Calculations on Hf₈Bi (I4/mmm) with r2SCAN yield a λ at the reflectance dip of 400 nm and a R_min at the reflectivity dip of 46 %. Calculations on PbGe(PO₄)₂ (C2/m) with r2SCAN yield a CBM effective mass of 0.61 m₀. Calculations on Bi5Al2O12 (C2/m) with r2SCAN yield a second-order elastic constant C11 of 200 GPa, a second-order elastic constant C12 of 103 GPa, a second-order elastic constant C13 of 94.6 GPa, a second-order elastic constant C22 of 226 GPa, a second-order elastic constant C23 of 92.0 GPa and a second-order elastic constant C33 of 194 GPa. With r2SCAN+U, we obtain for σ-Ni₂P₂O₇ a second-order elastic constant C11 of 224 GPa, a second-order elastic constant C12 of 103 GPa, a second-order elastic constant C13 of 105 GPa, a second-order elastic constant C22 of 208 GPa, a second-order elastic constant C23 of 95.8 GPa and a second-order elastic constant C33 of 201 GPa. With r2SCAN, we obtain for Sr₃Au₄Sn₄ (Immm) a L* of 76, a redness (a*) of 6, a b* value of 7 and a chroma (C*ab) of 9. With r2SCAN, we obtain for RbLaCr₂O₈ (P4/nnc) a volume per atom of 15.6 Å3/atom. With r2SCAN, we obtain for AuZn4Ga (Imma) a g(EF) of 0.25 per eV per atom. Calculations on Tl₃NpCl₆ (P2₁/c) with r2SCAN+rVV10 yield a Np-projected spin moment magnitude from a calculation with spin-orbit coupling of 3.54 μ_B and a total spin moment (SOC included) of 3.88 μB per formula unit. Calculations on BaSr₃Cu (Pm3̄m) with r2SCAN yield a mean atoms-in-molecules (AIM) basin volume for Ba of 56.6 Å³, a mean atoms-in-molecules (AIM) basin volume for Sr of 41.1 Å³ and a mean atoms-in-molecules (AIM) basin volume for Cu of 59.9 Å³. With r2SCAN, we obtain for CaPdAl₃ (I4mm) a Vzz(Ca) of 1.83 ×10²¹ V/m², a (Vxx − Vyy)/Vzz at the Ca site of 0.00, an absolute value of the nuclear quadrupole coupling constant of calcium of 1.80 MHz, a highest zero-field quadrupole resonance frequency of the Ca nuclei of 0.386 MHz, a Vzz(Pd) of -1.33 ×10²¹ V/m² and a (Vxx − Vyy)/Vzz at the Pd site of 0.00. Calculations on Sc₅Mg₂Rh₂Cu (P4/mbm) with r2SCAN yield a mean atoms-in-molecules (AIM) basin volume for Sc of 13.7 Å³, a mean atoms-in-molecules (AIM) basin volume for Mg of 16.4 Å³, a mean atoms-in-molecules (AIM) basin volume for Rh of 36.1 Å³ and a mean atoms-in-molecules (AIM) basin volume for Cu of 30.1 Å³. With r2SCAN+rVV10, we obtain for RbBS₂ (R3̄c) an average net Bader charge per Rb atom of 0.83 e, an average net Bader charge per B atom of 1.77 e and an average net Bader charge per S atom of -1.30 e. With r2SCAN+rVV10, we obtain for MgInSnBi (P4mm) a volume per atom of 26.4 Å3/atom. Calculations on PbAl₂Ti₂O₈ (P3̄) with r2SCAN yield an energy separation ΔE to the next valence band of 0.38 eV. Calculations on CsBaPaO₄ (I4mm) with HSE06 yield a theoretical smallest valence-to-conduction band separation at the same k-point of 5.05 eV, a theoretical SOC-corrected band gap of 4.65 eV and a theoretical Eg^dir (with SOC) of 4.69 eV. With r2SCAN, we obtain for Sr₃Pd₇B₂ (R3̄m) an imaginary part of the dielectric constant due to interband transitions at 0.5 eV of 55, an imaginary part of the dielectric constant due to interband transitions at 0.75 eV of 48, an imaginary part of the dielectric constant due to interband transitions at 1 eV of 33, an imaginary part of the dielectric constant due to interband transitions at 1.25 eV of 25, an imaginary part of the dielectric constant due to interband transitions at 1.5 eV of 19 and an imaginary part of the dielectric constant due to interband transitions at 2 eV of 15. With r2SCAN, we obtain for Cu₃P₁₁ (Cm) a second-order elastic constant C44 of 49.7 GPa, a second-order elastic constant C55 of 60.6 GPa, a second-order elastic constant C66 of 57.9 GPa, a second-order elastic constant C15 of 12.0 GPa, a second-order elastic constant C25 of -12.6 GPa and a second-order elastic constant C35 of 18.5 GPa. With r2SCAN, we obtain for LaFe₂Ga₂B (P4/mmm) a g(EF) of 0.34 per eV per atom. Calculations on Fr2Se2 (Immm) with r2SCAN+rVV10 yield a mh* along b of 1.0 m₀, a c-axis hole mass mh,c of 1.3 m₀ and a hole eff. mass (a direction) of 1.9 m₀. Calculations on Y₂ScSb₂ (P4/mbm) with r2SCAN+rVV10 yield a maximum ρλ over the transport axes of 45.7 ×10⁻¹⁶ Ω m² and a charge-current spin polarization Pj of 67 %. Calculations on HfIr₂Al₃ (Pmc2₁) with r2SCAN yield a Hf 5d PDOS per atom integrated over occupied states of 3.0, an EF-referenced center of mass of the occupied Hf 5d partial DOS of -3.12 eV, an Ir 5d PDOS per atom integrated over occupied states of 8.1, an EF-referenced center of mass of the occupied Ir 5d partial DOS of -3.51 eV, an Al 3p PDOS per atom integrated over occupied states of 2.2 and an EF-referenced center of mass of the occupied Al 3p partial DOS of -4.20 eV. With r2SCAN, we obtain for Mg15In4Ga (P4/mmm) a K0 of 45 GPa. Calculations on C₈H₂Cl₅N (P2₁/m) with r2SCAN+rVV10 yield an enthalpy of formation of -0.05 eV/atom. Calculations on SrTcPH (P4/nmm) with r2SCAN yield an unscreened intraband plasma energy of 3.57 eV, a minimum principal-axis bare plasma energy ħω_p,min of 0.92 eV, a first (lowest) plasmon energy of 5.58 eV, a fraction of incident sunlight absorbed by an opaque specimen of 60 %, a luminous transmittance of a 10 nm thick film of 39 % and a hyperbolic bandwidth of 0.08 eV.